First-principles data

Calculations on Bi2ThO4F2 (C2/c) with DFT (r2SCAN) yield a net magnetization of 0.00 μ_B/atom.

Calculations on Rb3Zn4As4Br (P4/mmm) with DFT (r2SCAN) yield a net magnetization of 0.00 μ_B/atom.

With DFT (r2SCAN), we obtain for tetragonal Al5 Ga5 Os1 Ru4 (I4) a net magnetization of 0.00 μ_B/atom.

Calculations on orthorhombic Al1 As4 Li1 Si3 (Pmc2₁) with r2SCAN+rVV10 yield a net magnetization of 0.00 μ_B/atom.

Calculations on rhombohedral Ba12 Ni11 O33 (R32) with r2SCAN+U (remark: the magnetic order is undecided) yield a net magnetization of 0.04 μ_B/atom.

With DFT (r2SCAN), we obtain for tetragonal Bi1 Pt2 S1 (P4/nmm) a net magnetization of 0.00 μ_B/atom.

With r2SCAN+rVV10, we obtain for trigonal Mg1 P2 Zn2 (P3̄m1) a net magnetization of 0.00 μ_B/atom.

With DFT (r2SCAN), we obtain for trigonal N1 Tb2 Y1 (P3̄m1) (remark: 4f moments left out) a net magnetization of 0.00 μ_B/atom.

With r2SCAN+rVV10, we obtain for Ag6SiO4(SO4) (I41/amd) a net magnetization of 0.00 μ_B/atom.

Calculations on trigonal C2 Cl1 Y3 (P3̄m1) with hybrid DFT (HSE06) yield a net magnetization of 0.00 μ_B/atom.

Calculations on tetragonal Ga1 Nb1 O8 Zr2 (I4̄2m) with DFT (r2SCAN) yield a net magnetization of 0.00 μ_B/atom.

Calculations on tetragonal scandium nickel borocarbide (I4/mmm) with DFT (r2SCAN) yield a net magnetization of 0.00 μ_B/atom.

With DFT (r2SCAN), we obtain for hexagonal B1 O3 Rh1 (P6₃/m) a net magnetization of 0.00 μ_B/atom.

Calculations on orthorhombic Bi1 Sc1 Te3 (Pnma) with HSE06+D3 yield a net magnetization of 0.00 μ_B/atom.

With DFT-PBEsol, we obtain for Sc3CuO (Pm-3m) a net magnetization of 0.00 μ_B/atom.

With DFT (r2SCAN), we obtain for tetragonal O12 Pb4 Ti3 V1 (I4mm) (remark: the magnetic order is undecided) a net magnetization of 0.00 μ_B/atom.

Calculations on rhombohedral cadmium orthosilicate (R3̄) with r2SCAN0 yield a net magnetization of 0.00 μ_B/atom.

With DFT (r2SCAN), we obtain for In2B3Se3 (P-1) a net magnetization of 0.00 μ_B/atom.

With DFT (r2SCAN), we obtain for orthorhombic B4 Co1 Zr1 (Cmmm) (remark: the magnetic order is undecided) a net magnetization of 0.06 μ_B/atom.

With r2SCAN+rVV10, we obtain for monoclinic Ag1 Al1 Ga1 Na1 O4 (P2/m) a net magnetization of 0.00 μ_B/atom.

Calculations on orthorhombic Au1 Ba1 Pr1 S3 (Cmcm) with r2SCAN+rVV10 (remark: 4f moments left out) yield a net magnetization of 0.00 μ_B/atom.

Calculations on orthorhombic Ge1 Na2 S3 (Cmc2₁) with DFT (r2SCAN) yield a net magnetization of 0.00 μ_B/atom.

Calculations on orthorhombic Be2 Ge5 N8 (Pnma) with DFT (r2SCAN) yield a net magnetization of 0.00 μ_B/atom.

With hybrid DFT (HSE06), we obtain for rhombohedral Al1 B2 Mo1 O6 (R3̄) a net magnetization of 0.00 μ_B/atom.